Calculations on La2SSe2 (space group Immm) with mTASK yield a mean electron mass of 0.89 m_e.

With HSE06+D3(BJ), we obtain for Zr2Sn2PtS10 (space group P-3m1, trigonal) a mean electron mass of 0.62 m_e.

Calculations on Ba2HFCl2 (space group P-4m2, tetragonal) with optPBE-vdW yield a mean electron mass of 0.60 m_e.

With DFT-r2SCAN, we obtain for ScInGaAl3P6 (space group P3) a mean electron mass of 0.55 m_e.

Calculations on CaInAlCl5F (space group P1) with DFT-PBEsol (remark: doubtful) yield a mean electron mass of 0.99 m_e.

With r2SCAN+SOC, we obtain for SrZnSb (space group C2/m, monoclinic) a mean electron mass of 0.37 m_e.

With DFT-PBEsol, we obtain for SrSn2Br5Cl (space group Cm, monoclinic) a mean electron mass of 0.88 m_e.

Calculations on ordered Rb0.5Li0.5IO3 (space group Pm, monoclinic) with r2SCAN+rVV10 yield a mean electron mass of 0.57 m_e.

With OFR2, we obtain for Na3LuO3 (space group Pm-3m) a mean electron mass of 0.34 m_e.

With DFT-PBEsol, we obtain for Na3AgAu2C6 (space group C2/m, monoclinic) a mean electron mass of 0.28 m_e.

With DFT-HSE06, we obtain for Tl2PdO2 (space group Cmc2_1, orthorhombic) (remark: doubtful: it relaxed to a cell whose proportions differ from the given one's by over 8%) a mean electron mass of 0.33 m_e.

With GFN1-xTB (tight binding), we obtain for B5N2P2As (space group I-4m2) a mean electron mass of 0.41 m_e.